Compound	Space group	Case	Theory	Remark	Result	experimental value
Na2HF	P4/mmm	-	DFT (PBEsol)	-	ρ 2.118 g/cc; nearest-neighbor distance averaged over all atoms 2.343 Å; mean nearest-neighbour (NN) distance of fluorine for a coordination number of 6 2.347 Å; mean nearest-neighbour (NN) distance of hydrogen for a coordination number of 6 2.347 Å	-
W2SSe3	Pmn21	two-dimensional structure, number of layers: 1	r2SCAN+D3(BJ)	doubtful	EA 3.85 eV	-
Ta2CaLi2O7	I4/mmm	-	DFT (PBEsol)	-	unit-cell parameter a 3.923 Å; lattice constant c 18.18 Å; ρ 6.265 g/cc; nearest-neighbor distance averaged over all atoms 2.025 Å; mean nearest-neighbour (NN) distance of calcium for a coordination number of 12 2.710 Å	-
Nb2O5	Pmmn	(0 1 0)-oriented surface, t_film = 12.9 Å	DFT (PBEsol)	-	EA 4.46 eV	Nb2O5 (phase not stated): electron affinity = 4.33 eV
HgCd5S6	Pm	-	DFT (PBEsol)	-	unit-cell parameter a 7.152 Å; lattice parameter b 4.133 Å; lattice constant c 10.12 Å	-
MoWNbSi6	Fmm2	neutral Si vacancy (next to 1 Mo, 3 Nb, 5 Si and 1 W), 27-atom cell, μi = μi(pure element)	rSCAN	doubtful: it includes the strain energy of another functional's geometry	formation enthalpy 2.82 eV	-
Al2NP	R3m	(11-20)-oriented surface, t_film = 5.2 Å	DFT (PBE)	-	calculated Eg (direct) 0.848 eV	-
AlGa2Sb3	P1	Ge incorporated on the Ga sublattice (site 2 of 4), on 1 of 8 sublattice sites	AM05	-	calculated energy gap between occupied and unoccupied states 0.000 eV	-
Li2PtH2	I4/mmm	-	DFT (PBEsol)	-	average volume per atom 9.7 Å^3/atom	-
CuNiSeTe	R3m	(11-20) surface, 7.3 Å film	DFT (PBEsol)	-	nearest-neighbor distance averaged over all atoms 2.366 Å; slab thickness between the outermost nuclei 6.911 Å; separation of the closest pair of atoms 2.265 Å	-
CdI2-type HfS2	-	with +1.6% equibiaxial strain applied parallel to (0001)	PBE+D3(BJ)	-	unit-cell parameter a 3.656 Å; lattice constant c 5.724 Å	unstrained HfS2 (octahedral coordination, P-3m1): a = 3.635, c = 5.837 Å
GaScN2	R-3m	(10-10)-oriented surface, t_film = 3.6 Å	DFT (PBEsol)	-	nearest-neighbor distance averaged over all atoms 1.972 Å; slab thickness between the outermost nuclei 2.481 Å; separation of the closest pair of atoms 1.932 Å	-